First-principles data

| Crystal | Functional | Remark | Thermochemical onset at 0 K [eV] |
|---|---|---|---|
| gas-phase dissociative ionization e⁻ + SeHMe → SeH⁺ + CH3 + 2 e⁻ | ωB97M-V//ωB97X-D3(BJ) | not checked against measurements | 12.40 |